DFT results

- TiMnFeAl in F-43m, no. 216, tin-on-aluminum substitution, 1 of 8 replaced: PBEsol+DMFT maximum PM-phase persistent d-shell moment 2.127 μB, largest unscreened (instantaneous) d-shell local moment 2.700 μB
- Fe5Co3Pd2 in C2/m, no. 12: PBEsol+DMFT maximum PM-phase persistent d-shell moment 2.590 μB, largest unscreened (instantaneous) d-shell local moment 2.792 μB
- Sc2MnS4 in Fd-3m, neutral S vacancy, 28-atom cell: PBEsol+DMFT (remark: not the ground state) maximum PM-phase persistent d-shell moment 4.768 μB, largest unscreened (instantaneous) d-shell local moment 4.793 μB
- MoCo4Pt in F-43m, no. 216: PBEsol+DMFT maximum PM-phase persistent d-shell moment 0.483 μB, largest unscreened (instantaneous) d-shell local moment 1.797 μB
- BaCaMnTe3 in Cmcm, no. 63: PBEsol+DMFT (remark: not the ground state) maximum PM-phase persistent d-shell moment 4.783 μB, largest unscreened (instantaneous) d-shell local moment 4.806 μB
- Fe2AlB2 in Cmmm: PBEsol+DMFT maximum PM-phase persistent d-shell moment 0.659 μB, largest unscreened (instantaneous) d-shell local moment 1.765 μB
- hcp Co in P63/mmc, no. 194: PBEsol+DMFT maximum PM-phase persistent d-shell moment 0.637 μB, largest unscreened (instantaneous) d-shell local moment 1.582 μB
- Ti2CF2, neutral C vacancy in a sheet, 45-atom cell: PBEsol+DMFT maximum PM-phase persistent d-shell moment 0.238 μB, largest unscreened (instantaneous) d-shell local moment 1.526 μB